DFT results

Calculations on Mn substituting for Fe in L12 Fe3Pt (space group Pm-3m) (4.17% Mn) with PBEsol yield a lattice constant a of 3.675 Å, a mean distance from the doped site to its 12 nearest neighbours of 2.625 Å and a change in volume per atom of 0.596 %.